1. otherwise H-covered 4H-SiC(000-1), reaction C2H4(g) → C2H4* (addition to dangling bonds; one C atom bonds to the bare site) at a bare C atom, neighbouring C capped by H, 0.98 nm² simulation cell: r2SCAN+rVV10 C-C bond length of the newly formed bond in the product 1.58 Å